According to HISS, a complex of a phosphorus atom occupying a silicon lattice site and a phosphorus atom occupying a silicon lattice site in alpha-quartz silica (#154) (net spin moment: 1 μB for charge -1, 0 μB for charge -2, metastable defect configuration for charge -2) (remark: one charge is never the lowest (negative U); it has rearranged away from the named sites; one vibration describes it poorly; such values missed their lab check) has a Huang Rhys factor (charge -1, from the geometry of charge -2) of 96, an effective phonon energy (charge -1, along the -1/-2 configuration coordinate) of 22 meV, a Huang Rhys factor (charge -2, from the geometry of charge -1) of 85, an effective phonon energy (charge -2, along the -1/-2 configuration coordinate) of 30 meV and an emission width at 0 K (hole capture at charge -2) of 0.55 eV.